First-principles data

transition-state theory on HSE06-D3(BJ)//r²SCAN+rVV10 predicts that the reaction NH3(g) → NH2* + H* (dissociative adsorption; NH2 goes to the Ge atom and H to the Sn atom) at the two atoms of one dimer (bare Ge and bare Sn) on clean Ge(001) 2×1 (cell cross-section 2.56 nm² parallel to the surface) (remark: r2SCAN+rVV10 missed its lab check on barriers) has a log10 of the rate of crossing the barrier in s⁻¹ (from the gas at 1 Torr, per free site, 300 °C) of -3.0, a log10 of the rate of crossing the barrier in s⁻¹ (from the gas at 1 Torr, per free site, 400 °C) of -2.2, a log10 of the rate of crossing the barrier in s⁻¹ (from the gas at 1 Torr, per free site, 500 °C) of -1.6, a log10 of the rate constant of crossing the barrier in s⁻¹ (from the adsorbed state, 300 °C) of -2.3, a log10 of the rate constant of crossing the barrier in s⁻¹ (from the adsorbed state, 400 °C) of -0.1 and a log10 of the rate constant of crossing the barrier in s⁻¹ (from the adsorbed state, 500 °C) of 1.5.
transition-state theory on rev-vdW-DF2//r²SCAN+rVV10 gives the etch step (*Ge)3Ge(CH3) + HCl(g) → (*Ge)2GeCl(CH3) + *GeH (HCl breaking the Ge-Ge back bond) on (111) surface of germanium with one H atop every top-layer Ge atom (simulation cell with a 1.25 nm² cross-section parallel to the surface) (remark: r2SCAN+rVV10 missed its lab check on barriers; a lower path may exist) a log10 of the rate of crossing the barrier in s⁻¹ (from the gas at 1 Torr, per free site, 25 °C) of -22.2, a log10 of the rate of crossing the barrier in s⁻¹ (from the gas at 1 Torr, per free site, 250 °C) of -11.5, a log10 of the rate of crossing the barrier in s⁻¹ (from the gas at 1 Torr, per free site, 600 °C) of -5.7 and a log10 of the rate constant of crossing the barrier in s⁻¹ (from the adsorbed state, 25 °C) of -15.5.
transition-state theory on HSE06-D3(BJ)//r²SCAN+rVV10 with a ωB97M-V cluster correction gives the etch step (*O)2SiF2 + Cl2(g) → (*O)SiClF2 + *OCl (Cl2 breaking the Si-O back bond; once the site has reacted with 1 HF) on hydroxylated α-quartz SiO₂(101̄0) with 7.6 vicinal silanols nm⁻² (computational cell spanning 1.31 nm² in the surface plane) (remark: r2SCAN+rVV10 missed its lab check on barriers; a lower path may exist) a log10 of the rate of crossing the barrier in s⁻¹ (from the gas at 1 Torr, per free site, 25 °C) of -56.2, a log10 of the rate of crossing the barrier in s⁻¹ (from the gas at 1 Torr, per free site, 250 °C) of -31.2, a log10 of the rate of crossing the barrier in s⁻¹ (from the gas at 1 Torr, per free site, 600 °C) of -17.7, a log10 of the rate constant of crossing the barrier in s⁻¹ (from the adsorbed state, 25 °C) of -51.1, a log10 of the rate constant of crossing the barrier in s⁻¹ (from the adsorbed state, 250 °C) of -24.1 and a log10 of the rate constant of crossing the barrier in s⁻¹ (from the adsorbed state, 600 °C) of -9.7.
transition-state theory on rev-vdW-DF2//r²SCAN+rVV10 predicts that the etch step (*Si)(*SiH)Si(OH)2 + HF(g) → (*Si)SiF(OH)2 + *SiH2 (HF breaking the Si-Si chain bond; once the site has reacted with 1 H2O) on Si(110):H (1 H per top Si) (computational cell spanning 1.25 nm² in the surface plane) (remark: r2SCAN+rVV10 missed its lab check on barriers) has a log10 of the rate of crossing the barrier in s⁻¹ (from the gas at 1 Torr, per free site, 25 °C) of -13.5, a log10 of the rate of crossing the barrier in s⁻¹ (from the gas at 1 Torr, per free site, 250 °C) of -6.6, a log10 of the rate of crossing the barrier in s⁻¹ (from the gas at 1 Torr, per free site, 600 °C) of -2.8, a log10 of the rate constant of crossing the barrier in s⁻¹ (from the adsorbed state, 25 °C) of -11.7, a log10 of the rate constant of crossing the barrier in s⁻¹ (from the adsorbed state, 250 °C) of -1.3 and a log10 of the rate constant of crossing the barrier in s⁻¹ (from the adsorbed state, 600 °C) of 4.3.
transition-state theory on r²SCAN+rVV10 gives the reaction AsH3(g) + CH3* → AsH2* + CH4(g) (exchange with a surface group; the molecule's H atom bonds to the surface group's C atom, and the rest of the molecule stays on the surface) at a surface Ga atom on otherwise clean GaAs(110) (a neighbouring As bears H, 1.35 nm² cell) (remark: not checked against measurements) a log10 of the rate of crossing the barrier in s⁻¹ (from the gas at 1 Torr, per free site, 400 °C) of -0.9, a log10 of the rate of crossing the barrier in s⁻¹ (from the gas at 1 Torr, per free site, 550 °C) of -0.4, a log10 of the rate of crossing the barrier in s⁻¹ (from the gas at 1 Torr, per free site, 700 °C) of 0.0, a log10 of the rate constant of crossing the barrier in s⁻¹ (from the adsorbed state, 400 °C) of 4.4, a log10 of the rate constant of crossing the barrier in s⁻¹ (from the adsorbed state, 550 °C) of 5.7 and a log10 of the rate constant of crossing the barrier in s⁻¹ (from the adsorbed state, 700 °C) of 6.6.
transition-state theory on HSE06-D3(BJ)//r²SCAN+rVV10 gives the etch step *In + *PH2 + HBr(g) → *In-Br + PH3(g) (HBr turning PH2 into PH3; once the site has reacted with 2 HBr) on bare InP(110) (1.47 nm² cell) (remark: not checked against measurements; a lower path may exist; the reference surface relaxed to a lower form) a log10 of the rate of crossing the barrier in s⁻¹ (from the gas at 1 Torr, per free site, 600 °C) of 4.4, a log10 of the rate constant of crossing the barrier in s⁻¹ (from the adsorbed state, 25 °C) of 10.0, a log10 of the rate constant of crossing the barrier in s⁻¹ (from the adsorbed state, 250 °C) of 11.1 and a log10 of the rate constant of crossing the barrier in s⁻¹ (from the adsorbed state, 600 °C) of 11.7.
transition-state theory on rev-vdW-DF2//r²SCAN+rVV10 predicts that the etch step (*Ge)(*Si)(*SiH)GeF + HF(g) → (*Si)(*SiH)GeF2 + *GeH (HF breaking the Ge-Ge back bond) on H/Si₀.₅Ge₀.₅(100)-(2×1) at a coverage of one H on each dimer atom (initial d(Ge–F) = 1.77 Å, d(Ge–Si) = 2.40 and 2.47 Å, d(Ge–Ge) = 2.44 Å at the reacting Ge, cleaved bond 2.44 Å, cell area 1.22 nm²) (remark: r2SCAN+rVV10 missed its lab check on barriers; one random arrangement of the alloy) has a log10 of the rate of crossing the barrier in s⁻¹ (from the gas at 1 Torr, per free site, 25 °C) of -16.0, a log10 of the rate of crossing the barrier in s⁻¹ (from the gas at 1 Torr, per free site, 250 °C) of -8.0, a log10 of the rate of crossing the barrier in s⁻¹ (from the gas at 1 Torr, per free site, 600 °C) of -3.6, a log10 of the rate constant of crossing the barrier in s⁻¹ (from the adsorbed state, 25 °C) of -14.0, a log10 of the rate constant of crossing the barrier in s⁻¹ (from the adsorbed state, 250 °C) of -2.7 and a log10 of the rate constant of crossing the barrier in s⁻¹ (from the adsorbed state, 600 °C) of 3.3.
transition-state theory on HSE06-D3(BJ)//r²SCAN+rVV10 predicts that the etch step (*N)2(*NH)SiCl + Cl2(g) → (*N)(*NH)SiCl2 + *NCl (Cl2 breaking the Si-N back bond (to *N)) on β-phase Si₃N₄ (0001) surface functionalized with NH₂ at 6.0 groups/nm² and NH at 6.0 groups/nm² (computational cell spanning 1.50 nm² in the surface plane) (remark: r2SCAN+rVV10 missed its lab check on barriers; a lower path may exist) has a log10 of the rate of crossing the barrier in s⁻¹ (from the gas at 1 Torr, per free site, 25 °C) of -50.8, a log10 of the rate of crossing the barrier in s⁻¹ (from the gas at 1 Torr, per free site, 250 °C) of -28.4, a log10 of the rate of crossing the barrier in s⁻¹ (from the gas at 1 Torr, per free site, 600 °C) of -16.2, a log10 of the rate constant of crossing the barrier in s⁻¹ (from the adsorbed state, 25 °C) of -49.0, a log10 of the rate constant of crossing the barrier in s⁻¹ (from the adsorbed state, 250 °C) of -22.8 and a log10 of the rate constant of crossing the barrier in s⁻¹ (from the adsorbed state, 600 °C) of -8.8.
transition-state theory on HSE06-D3(BJ)//r²SCAN+rVV10 predicts that the reaction O-Ta(NMe2)4* + H2O → O-Ta(NMe2)3(OH)* + HNMe2 (co-reactant's ligand exchange; following O-H* + Ta(NMe2)5 → O-Ta(NMe2)4* + HNMe2; the grafted Ta is bonded to one O of the surface) on hydroxylated Al₂O₃(0001) of the α phase, with 15.3 bridging OH groups per nm² (calculated in a cell of 1.37 square nanometers) (remark: r2SCAN+rVV10 missed its lab check on barriers; a higher saddle may lie on the way) has a log10 of the rate of crossing the barrier in s⁻¹ (from the gas at 1 Torr, per free site, 100 °C) of -0.9, a log10 of the rate of crossing the barrier in s⁻¹ (from the gas at 1 Torr, per free site, 200 °C) of -0.4, a log10 of the rate of crossing the barrier in s⁻¹ (from the gas at 1 Torr, per free site, 300 °C) of -0.1, a log10 of the rate of crossing the barrier in s⁻¹ (from the gas at 1 Torr, per free site, 400 °C) of 0.1, a log10 of the rate constant of crossing the barrier in s⁻¹ (from the adsorbed state, 100 °C) of 2.0 and a log10 of the rate constant of crossing the barrier in s⁻¹ (from the adsorbed state, 200 °C) of 4.1.
transition-state theory on rev-vdW-DF2//r²SCAN+rVV10 gives the etch step CH3Cl(g) → CH3 (on 1 O) + Cl (on 1 Ti), with the surface's Ti-O parted (CH3Cl breaking its C-Cl bond) on bare TiO₂ anatase (001) (simulation cell with a 1.28 nm² cross-section parallel to the surface) (remark: not checked against measurements; the surface is metastable, as it has a lower form) a log10 of the rate of crossing the barrier in s⁻¹ (from the gas at 1 Torr, per free site, 25 °C) of -5.0, a log10 of the rate of crossing the barrier in s⁻¹ (from the gas at 1 Torr, per free site, 250 °C) of -2.2, a log10 of the rate of crossing the barrier in s⁻¹ (from the gas at 1 Torr, per free site, 600 °C) of -0.4, a log10 of the rate constant of crossing the barrier in s⁻¹ (from the adsorbed state, 25 °C) of -2.0, a log10 of the rate constant of crossing the barrier in s⁻¹ (from the adsorbed state, 250 °C) of 4.0 and a log10 of the rate constant of crossing the barrier in s⁻¹ (from the adsorbed state, 600 °C) of 7.3.
transition-state theory on rev-vdW-DF2//r²SCAN+rVV10 predicts that the ligand transfer F* + SiBr4 → Br* + SiFBr3, which hands Br to a top Hf atom (originally bonded to 5 F and 3 O) on fluorinated monoclinic HfO2(-111), with 18.3 F per nm² (1.31 nm² cell) (remark: r2SCAN+rVV10 missed its lab check on barriers; a higher saddle may lie on the way; a lower path may exist; the products lie above the transition state; the starting site has a lower form; the surface is metastable, as it has a lower form) has a log10 of the rate of crossing the barrier in s⁻¹ (from the gas at 1 Torr, per free site, 150 °C) of -10.9, a log10 of the rate of crossing the barrier in s⁻¹ (from the gas at 1 Torr, per free site, 250 °C) of -8.8, a log10 of the rate of crossing the barrier in s⁻¹ (from the gas at 1 Torr, per free site, 350 °C) of -7.3, a log10 of the rate constant of crossing the barrier in s⁻¹ (from the adsorbed state, 150 °C) of -2.8, a log10 of the rate constant of crossing the barrier in s⁻¹ (from the adsorbed state, 250 °C) of 0.0 and a log10 of the rate constant of crossing the barrier in s⁻¹ (from the adsorbed state, 350 °C) of 1.9.
transition-state theory on HSE06-D3(BJ)//r²SCAN+rVV10 with a ωB97M-V cluster correction gives the etch step (*C)2(*CF)CF + F(g) → (*C)(*CF)CF2 + *C• (F• breaking the C-C back bond) on diamond(100)-2×1 with two F per surface dimer, one on each atom (simulation cell with a 1.01 nm² cross-section parallel to the surface) (remark: r2SCAN+rVV10 missed its lab check on barriers; semilocal DFT tends to lower or remove radicals' barriers) a log10 of the rate of crossing the barrier in s⁻¹ (from the gas at 1 Torr, per free site, 25 °C) of -50.9, a log10 of the rate of crossing the barrier in s⁻¹ (from the gas at 1 Torr, per free site, 250 °C) of -27.5 and a log10 of the rate of crossing the barrier in s⁻¹ (from the gas at 1 Torr, per free site, 600 °C) of -15.0.